DFT results

We ran r2SCAN ΔSCF on r2SCAN+rVV10 geometries on a surface Ru atom (bonded to 9 Ru, and to O of the adsorbate; level with the adsorbate-free surface's top heavy atom; one of 2 alike) beside intact adsorbed Si(nPr)(OMe)3 on bare Ru(0001) (coverage 0.63 per nm²) (remark: its lab check passed, but had no case like this) and found that its binding energy of the Ru 3d5/2 photoemission line (zero at the Fermi level, calibrated using one measured line) is 279.78 eV, its Ru 3d5/2 chemical shift referenced to the substrate's own Ru 3d5/2 line is -0.21 eV, its initial-state contribution to the Ru 3d5/2 core-level shift relative to the substrate peak is -0.15 eV and its Ru 3d5/2 XPS shift due to final-state effects, measured from the substrate's own peak is -0.06 eV.